Computed values

rev-vdW-DF2 run on dissociation of adsorbed Ru(CH3) into Ru* and CH3* on Ru(0001) finished: Ru-C distance in the transition state (breaking bond) = 2.67 Å, magnitude of the transition state's imaginary frequency (rigid slab) = 147 cm-1, net Bader charge on the adsorbate in the transition state = -0.25 e, zero-point correction to the forward barrier = -0.03 eV